DFT results

When rutile GeO$_2$ (P42/mnm) with W/(W+Ge) = 6.25% (2.2×10²¹ cm⁻³) (periodic array of neutral dopants, at the undoped r2SCAN lattice, site symmetry mmm, no spin-orbit coupling) is calculated with HSE06 on r2SCAN geometries (remark: not checked against measurements; another form is close in energy, and other methods may prefer it), the calculated mean energy of the lowest majority-spin W d level in the gap (above the valence band edge) is 2.02 eV, the calculated bottom of the lowest majority-spin W d level in the gap (above the valence band edge) is 2.01 eV, the calculated top of the lowest majority-spin W d level in the gap (above the valence band edge) is 2.04 eV, the filling of the lowest majority-spin W d level in the gap is 100 % and the share on W of the lowest majority-spin W d level in the gap is 77 %.